## monoclinic gallium oxide, substitutional Be impurity at the Ga site (BeGa), on the Ga site with 4 O neighbours at a mean 1.84 Å, net spin 2 μB at charge +1 and 1 μB at charge 0
HISS results
remark: the same atoms are lower as another defect; such values missed their lab check
E_em^vert (e⁻ capture, initial q = +1): 2.66 eV

## monoclinic hafnium oxide, interstitial W (W_i), net spin 1 μB at charge +1 and 0 μB at charge 0
HSE06 hybrid DFT results
remark: the spin is unsure
total mass-weighted distortion ΔQ (+1/0): 2.78 amu^½ Å
ΔR_max between charge states +1 and 0: 0.16 angstrom

## V_Ge center in the near-interface region of SiO2-on-Si0.5Ge0.5(001) with Si0.5Ge0.5 strained in plane to Si, 9.0 Å into the Si0.5Ge0.5 from interface 2, at a site bonded to 2 Ge + 2 Si, Fermi level at the VBM of Si0.5Ge0.5, against Ge
HISS results
remark: one site in one model; a nearby site is lower; a lower state of another sort isn't counted; not checked against measurements
defect formation energy E_f for q = 0: 4.04 eV

## a single Ni adatom on α-cristobalite SiO2(101) with 2.4 OSiMe3 and 2.4 OH per nm², unreacted with the surface
rev-vdW-DF2 results
remark: the same calculation in r2SCAN+rVV10 missed its lab check; may include a change of the surface itself; an atom lies within the surface; rests on an intact structure that is metastable against reacting with the surface; the program warned about an electronic state
atomic binding energy to the surface, referenced to the atom in vacuum (positive if bound): 1.78 eV

## cubic silver (Fm-3m), freestanding 0.71-nm-thick (111)-oriented thin film, 3 atomic layers, with 6.9 O atoms/nm² adsorbed in an ordered layer on the top face
r2SCAN meta-GGA results
remark: magnetic here, unlike the bulk, perhaps spuriously
max. site magnetic moment: 0.47 μB
minimum local magnetic moment (negative if antiparallel to the largest): 0.01 μB
sum of local magnetic moments per 7-atom cell: 0.68 μB

## bare GaN(10-10), surface N atom (bonded to 3 Ga, and to Hf of the adsorbate; 0.1 Å below the adsorbate-free surface's top heavy atom; one of 2 alike) beside intact adsorbed HfCl4, coverage 1.01 per nm²
HSE06 ΔSCF on r2SCAN+rVV10 geometries results
remark: its lab check passed, but had no case like this
BE(N 1s) relative to E_vac of the surface prior to adsorption (single-line experimental calibration): 401.81 eV
N 1s core-level shift with respect to the substrate line: 0.02 eV

## cadmium telluride, substitutional As impurity at the Te site (AsTe), in its lowest form at each charge
HSE06 hybrid DFT results
remark: not checked against measurements
hydrostatic strain-induced shift in formation energy for charge state q = -1 at ΔV/V = -1.5%, with E_F at the valence band maximum: -60 meV
hydrostatic strain-induced shift in formation energy for charge state q = -1 at ΔV/V = +1.5%, with E_F at the valence band maximum: 56 meV
change in defect formation energy at -2% biaxial strain in the (001) plane for charge state -1, with the Fermi level at the VBM: -111 meV
change in defect formation energy at +2% biaxial strain in the (001) plane for charge state -1, with the Fermi level at the VBM: -38 meV
ΔE^f (q = -1, E_F = E_v, σ ∥ [110], ε = -1%): -53 meV
ΔE^f (q = -1, E_F = E_v, σ ∥ [110], ε = +1%): -10 meV

## HCOOH* → CHOH* + O* on Ru(0001) precovered with 4.9 C2H5/nm², 1.02 nm² cell
harmonic transition-state theory on RPBE//rev-vdW-DF2 results
remark: the layer rearranges into a higher form than its reference, and a lower one may exist; an adsorbed state may be short-lived; the layer has a lower arrangement that the search missed; the barrier may be too high, as the path starts above the reactants' lowest state; the search may have missed a lower arrangement of the layer
lg(k_rev/s⁻¹) at 300 °C, site-normalised, unit coverages: 0.6

## clean Si0.5Ge0.5(100)-p(2×2) with buckled dimers and adsorbed AsH3, coverage 0.82 per nm², intact
HSE06-D3//r2SCAN+rVV10 results
remark: the same calculation in r2SCAN+rVV10 missed its lab check; one random arrangement of the alloy; at best metastable, as a reacted form is lower in r2SCAN+rVV10
E_ad (negative values indicate attraction to the surface): -1.15 eV

## dimerized Si(100) slab (2×1 reconstruction, one terminal H per dimer atom), band of the B-H stretch of BH bonded to B and Si (one mode per cell) at the reacting site after the step Si-H* + B2H6 → Si-B2H5* + H2, 1.2 nm² cell
DFT (PBEsol) results
remark: not checked against measurements; the product may have lower forms; rough, from few k-points
infrared band strength per cell, summed over the two in-plane axes: 14 km/mol

## amorphous In-Zn oxide (In:Zn = 1:3), O atom (bonded to 2 In and 2 Zn; 3.24 Å from the defect) at an O vacancy holding one H (charge -1; as H on metal; the missing O was bonded to 3 In and 1 Zn; nearest metals Zn at 1.8 Å, In at 1.9 Å, Zn at 2.0 Å, In at 2.8 Å and In at 3.7 Å)
r2SCAN meta-GGA results
remark: such values missed their lab check; a learned potential made the glass; it may ionize in a larger cell; metals trap two of the electrons, and in HSE06 such forms are almost never as stable as charge +1; includes a lasting rearrangement of the glass
NQCC C_Q for ¹⁷O: 2.05 MHz
asymmetry parameter η of the electric field gradient tensor: 0.81

## single Mn atom adsorbed on the Ta(110) surface at a biaxial tensile strain of 1.5%
transition-state theory on r2SCAN+rVV10 results
remark: not checked against measurements
Γ_hop per path in the easiest direction at 25 °C: 6.7e+06 s⁻¹
Γ_hop per path in the easiest direction at 100 °C: 8.9e+07 s⁻¹
Γ_hop per path in the easiest direction at 250 °C: 1.7e+09 s⁻¹
Γ_hop per path in the easiest direction at 400 °C: 8.8e+09 s⁻¹

## individual manganese atom adsorbed on the (111) surface of rhodium under an equibiaxial compressive strain of 3%
transition-state theory on r2SCAN+rVV10 with PBEsol's prefactor results
remark: not checked against measurements; the slab's magnetism may be an artefact
Γ_hop per path in the easiest direction at 25 °C: 5e+10 s⁻¹

## Hf0.5Zr0.5O2/SiO2 bilayer on (001) silicon, O atom (bonded to 2 Si at 1.62 to 1.69 Å with an angle of 140°; 3.4 Å from the defect's centre; 1.0 Å into the amorphous SiO2 from the Si/SiO2 interface at the channel's upper face) at a Si dangling bond (backed by three Si) (charge -1; 0.2 Å into the Si from the Si/SiO2 interface at the channel's upper face) in a stack
PBEsol ΔSCF on HSE06 geometries results
remark: atoms' shifts narrowly missed their lab check; one small model of the interface
O 1s XPS chemical shift from the mean line inside the amorphous SiO2 on the top face of the channel in the defect-free stack: -1.12 eV
initial-state part of the O 1s shift relative to the mean line inside the amorphous SiO2 on the channel's upper face without the defect: -0.36 eV
final-state ΔE_B of O 1s relative to the mean line in amorphous SiO2 on the channel's upper surface without the defect: -0.76 eV

## wet-etch step in which aqueous NH2O⁻ breaks the Si(OH)-Si bond at a Si(111)-like corner of the H-capped Si10 cage, 3 further explicit waters, etchant at 1 mol/L, associative path
B3LYP-D4/C-PCM results
remark: this method missed its lab check
G(top) − G(bottom) at 25 °C for the two points that set the ωB97M-V barrier: 57.8 kJ mol⁻¹

## amorphous InGaZnO_x (In/Ga/Zn molar ratio 1/3/2), O atom (bonded to 1 In, 1 Ga and 1 Zn; 3.08 Å from the defect) at an O vacancy (charge +2; the missing O was bonded to 2 In and 1 Ga; nearest metals In at 2.2 Å, Ga at 2.8 Å, In at 3.0 Å, Zn at 3.2 Å and Ga at 3.3 Å)
HSE06 on r2SCAN geometries results
remark: such values missed their lab check; a learned potential made the glass
NQCC C_Q for ¹⁷O: 3.28 MHz

## Al(CH3)2 adsorbed on Al/Rh-terminated RhAl(110) precovered with 11.9 F per nm², 1.01 nm² cell
rev-vdW-DF2 results
remark: this method missed its lab check on clean surfaces; the surface itself rearranges; the layer rearranges into a lower form than its reference; an adsorbed state may be short-lived; the layer has a lower arrangement that the search missed; may include a further rebuilding of the surface; it binds differently on the clean surface
ΔΔE_ads vs. clean surface (positive = weaker binding): -1.32 eV

## a-InGaO (In:Ga = 1:2), O atom (bonded to 3 Ga; to 1 In and 3 Ga without the defect; 2.48 Å from the defect) at an O vacancy holding two H (charge 0; as two H on metals; the missing O was bonded to 3 Ga; nearest metals Ga at 1.9 Å, Ga at 2.3 Å, Ga at 2.7 Å, Ga at 3.0 Å and Ga at 3.3 Å)
HSE06 on r2SCAN geometries results
remark: such values missed their lab check; a learned potential made the glass; includes a lasting rearrangement of the glass
NQCC C_Q for ¹⁷O: 4.55 MHz

## shorted parallel-plate capacitor made of (0001)-oriented WZ Ga0.67Sc0.33N and (001)-oriented, aluminum-terminated RuAl electrodes, 8 cation planes thick, ordered alloy with zigzag chains of the rarer cation, CsCl-type RuAl strained to fit the film, abrupt single-domain model
PBEsol with a finer k-mesh on r2SCAN+rVV10 geometries results
remark: the same calculation in HSE06 missed its lab check
electron SBH at the interface on the tail side of the polarization vector: 0.98 eV
conduction-band offset from the electrode Fermi level (P toward the interface): 0.78 eV
Φ_p (P pointing away from the interface): 2.06 eV
p-type SBH (polarization into the interface): 2.26 eV

## hafnon (hafnium silicate), P-Ti pair (PSi–TiHf), charge -1, spin 1, about Cs symmetry, nucleus: P with 4 O at 1.51 to 1.56 Å, part of the defect, 3.17 Å from the atom with the most spin
DD-PBE0 on HSE06 geometries results
integrated spin magnetization in the atom's Voronoi volume: 0.003 electrons

## gas-phase ion-pair formation e⁻ + SnCl2(NMe2)2 → SnCl2(NMe2)⁻ + NMe2⁺ (rearranged) + e⁻
r2SCAN-D4//ωB97X-D3(BJ) results
remark: not checked against measurements
0 K thermochemical limit for the reaction: 4.82 eV

## AlH(CH3) adsorbed on Al/Sc-terminated Al3Sc(111) precovered with 2.5 (MeCp) per nm², 2.03 nm² cell
RPBE//rev-vdW-DF2 results
remark: the same calculation in rev-vdW-DF2 missed its lab check on clean surfaces; the surface itself rearranges; may include a further rebuilding of the surface
E_form (ref. Al(s), CH4(g)): 0.62 eV

## otherwise clean Ge (001)-2×1 surface with −3.0% in-plane lattice strain, reaction SiH3* → SiH2* + H* (decomposition of an adsorbed fragment; the group's H moves to a surface Ge atom that is three or more bonds from its site, and its Si atom bonds to a surface Ge atom that is two bonds from its site) at the two atoms of one dimer (Ge-SiH3 and Ge-H), 2.41 nm² cell
transition-state theory on r2SCAN+rVV10 results
remark: this method missed its lab check on barriers; a lower path may exist; a state with two lone dangling bonds may have a lower, spin-polarized form
common logarithm of the reaction rate constant over the barrier (s⁻¹) at T = 300 °C: -0.8
common logarithm of the reaction rate constant over the barrier (s⁻¹) at T = 400 °C: 1.1
common logarithm of the reaction rate constant over the barrier (s⁻¹) at T = 500 °C: 2.6

## CdI2-type hafnium disulfide, substitutional Bi impurity at the Hf site (BiHf)
HSE06 hybrid DFT results
remark: a further charge may be stable; this method missed its lab check
maximum stable charge state, q_max: 0.00 e
minimum stable charge state: -1 e

## an extra Be atom in organosilicate glass (SiCOH) with CH2 as a quarter of its bridges, charge +2, Fermi level at mid-gap, mean over cells' lowest sites
PBEsol on r2SCAN geometries results
remark: not checked against measurements; the glass is a bond-switching model
solution energy referenced to bulk Be: 2.03 eV
solution energy with a gas-phase Be atom as reference: -1.95 eV

## interstitial Cu at the Σ7 (21-30) twin boundary in WC-type TaN, most stable interstitial site that displaces no host atom, one solute atom per 0.90 nm²
r2SCAN meta-GGA results
remark: not checked against measurements; it's nearly two separate defects in one place
segregation energy from the TaN lattice interior, interstitial reference site (negative = stable segregation): -6.01 eV

## hexagonal La2O3 (P-3m1), Co on La's site, charge +2, spin 3, about Cs symmetry
PBEsol on HSE06 geometries results
remark: a lower, rearranged state exists; not a gapped ground state in this method
total spin population on the Co atoms: 3.01 electrons
total spin population on the La atoms: 0.07 electrons
total spin population on the O atoms: 2.92 electrons

## intermediate in the aqueous cleavage of the B-O bond of B(OH)2-OSi(OH)3 (a cluster model of borosilicate glass) by F⁻, 4 further explicit waters, etchant at 1 mol/L, associative path; at this point: adduct
B3LYP-D4/C-PCM results
B–O distance to the leaving group: 1.453 angstrom
internuclear separation R(B–F) of the new bond: 1.439 angstrom
∠(new ligand–central atom–leaving group): 108 deg

## single Al adatom on Al(111) with a 3:1 Al:Mn mixed surface layer
DFT (PBEsol) results
remark: the same calculation in r2SCAN+rVV10 missed its lab check on metal adatoms; the adatom is metastable, as it's lower once it enters or rearranges the surface; the adatom is partly embedded, or the surface buckles under it; the added element's arrangement is assumed
adsorption energy relative to the free atom (negative = bound): -3.789 eV

## amorphous In-Zn oxide (In:Zn = 1:1), O atom (bonded to 3 In and 1 Zn; 3.31 Å from the defect) at an O vacancy holding two H (charge 0; as two H on metals; the missing O was bonded to 2 In and 2 Zn; nearest metals Zn at 2.0 Å, In at 2.1 Å, Zn at 2.5 Å, In at 2.7 Å and In at 3.4 Å)
r2SCAN meta-GGA results
remark: not checked against measurements; a learned potential made the glass; the structure isn't a minimum in HSE06; with the core hole its sign may differ
ΔE_B(O 1s, initial state) with respect to the pristine-film O average: 0.17 eV
O 1s binding energy shift in the initial-state approximation, relative to the same atom without the defect: 0.02 eV

## amorphous Al3O3N, reaction Al-O + H2 → Al-H + H-O of one molecule with one Al-O bond, mean over 2 typical bonds
r2SCAN+rVV10 results
remark: barely checked against measurements; a learned potential made the glass; probably about 0.2 eV too low, to judge by coupled cluster on molecules; the search is unsure in glasses with a metal; the molecule may have easier ways to react; at some sites the attacked bond doesn't fully break
transition-state energy relative to the gas-phase molecule and pristine glass: 2.51 eV

## molybdenum-doped α-Ga2O3 (R-3c), 3.12% Ga-site substitution, 1.3×10²¹ cm⁻³, periodic array of neutral dopants, at the undoped r2SCAN lattice, no spin-orbit coupling
r2SCAN meta-GGA results
remark: not checked against measurements
dopant scattering strength for electrons 1.31 eV from the band edge at scattering vector 0.70 Å⁻¹, as rms matrix element times cell volume: 43 eV Å³